DFT results

[r2SCAN meta-GGA] ScZr2Ni3 [P4/mmm]: magnitude of the Zr quadrupole coupling constant = 1.31 MHz, highest pure quadrupole resonance frequency of zirconium = 0.393 MHz
[r2SCAN+rVV10] Sr5In2Bi6 [Pbam]: volume per atom = 35.4 Å³/atom
[r2SCAN+rVV10] Ba2Au5Bi3 [Ibam]: formation energy per atom = -0.52 eV/atom
[r2SCAN meta-GGA] Sc5Fe2Au [I4/mcm]: average partial charge on scandium by Bader partitioning = 1.37 e, average partial charge on iron by Bader partitioning = -1.99 e, average partial charge on gold by Bader partitioning = -2.89 e
[r2SCAN+rVV10] PdBiSb [Pmn2_1]: volume per atom = 25.0 Å³/atom
[r2SCAN meta-GGA] Y4ScAl5 [P4/mmm]: plasma energy ħω_p = 3.36 eV, Fermi-surface rms average of vF = 5.20 ×10⁵ m/s, ρ·λ = 24.3 ×10⁻¹⁶ Ω m², minimum plasma frequency = 2.83 eV, maximum plasma energy ħω_p = 3.59 eV, ρ0λ along the best axis = 21.4 ×10⁻¹⁶ Ω m²
[r2SCAN+rVV10] C13H10BrF3N2O2 [P-1]: energy above hull (E_hull) = 284 meV/atom, cohesive energy of the solid = 5.00 eV/atom, density = 1.90 g/cm3
[r2SCAN meta-GGA] ScPd7As2 [I4/mmm]: σ_abs/V for a small spherical nanoparticle in water at λ = 400–700 nm = 15 μm²/μm³, σ_abs/V for a small spherical nanoparticle in water at λ = 700–1350 nm = 4.4 μm²/μm³